DFT results

r²SCAN+D3(BJ)-ATM predicts that a neutral C interstitial in W5Mo7 (P2/m) (24-atom cell) has a density of states N(E) averaged over approximately E_F ± 0.4 eV of 0.567 states/eV per atom.

LDA gives a neutral copper antisite on the aluminum site in tetragonal CrCuAl2 (P4/mmm) (32-atom simulation cell) a density of states N(E) averaged over approximately E_F ± 0.4 eV of 0.557 states/eV per atom, a DOS spin polarization near E_F of 7.68 %, a total magnetization of the cell of 15.51 μ_B and a highest spin moment of any atom of 2.208 μ_B.

r2SCAN gives an indium substitutional on magnesium in rhombohedral SrCa2MgAu4 (R-3m) (on 1 of 4 sublattice sites) a density of states N(E) averaged over approximately E_F ± 0.4 eV of 0.487 states/eV per atom.

r²SCAN+D3(BJ) predicts that a neutral Se vacancy (site 3 of 8) in Ta2Sn3S2Se8 (P3m1) (45-atom cell) (remark: doubtful: the cells may differ in a second way, such as a distortion that only some of them made, so their differences needn't come from the stated change) has a density of states N(E) averaged over approximately E_F ± 0.4 eV of 0.216 states/eV per atom.

PBEsol gives a neutral Cu vacancy in CaCuZnAl (R3m) (32-atom cell) a density of states N(E) averaged over approximately E_F ± 0.4 eV of 0.435 states/eV per atom.

rVV10 gives a phosphorus substitutional on sulfur (site 4 of 10) in trigonal Hf2Zr2NbS10 (P3m1) (on 1 of 30 sublattice sites) a density of states N(E) averaged over approximately E_F ± 0.4 eV of 0.292 states/eV per atom.

HSE03 predicts that a germanium substitutional on nickel in tetragonal HfNi2Si2 (I4/mmm) (on 1 of 10 sublattice sites) has a density of states N(E) averaged over approximately E_F ± 0.4 eV of 0.283 states/eV per atom.

r2SCAN predicts that a hydrogen substitutional on carbon (site 1 of 3) in monoclinic Hf3Zr2C3N2 (Cm) (on 1 of 9 sublattice sites) has a density of states N(E) averaged over approximately E_F ± 0.4 eV of 0.215 states/eV per atom.

PBEsol gives Ga substituting for Si (site 2 of 3) in Ru7Ge2Si5 (P4/mmm) (20% Ga) a density of states N(E) averaged over approximately E_F ± 0.4 eV of 0.235 states/eV per atom.

r²SCAN+SOC gives mitrofanovite Pt3Te4 (R-3m) a density of states N(E) averaged over approximately E_F ± 0.4 eV of 0.330 states/eV per atom.

r²SCAN+SOC predicts that an indium substitutional on aluminum in hexagonal Hf3Rh2Al3 (P-62m) (on 1 of 9 sublattice sites) has a density of states N(E) averaged over approximately E_F ± 0.4 eV of 0.448 states/eV per atom.

r²SCAN+rVV10 predicts that ZnC (P-3m1) (remark: doubtful) has a density of states N(E) averaged over approximately E_F ± 0.4 eV of 0.177 states/eV per atom.